Calculated properties

Formula; Symmetry; Case; Functional; E_ads(H) from the RPA [eV]; OH adsorption energy E_ads calculated within the random-phase approximation (RPA) [eV]; Adsorption energy difference (H minus OH) in the random phase approximation [eV]
ZrSiAs; P4/nmm; (001) surface, sites: 1; RPA, on RPBE's structures; -0.29; 0.14; -0.44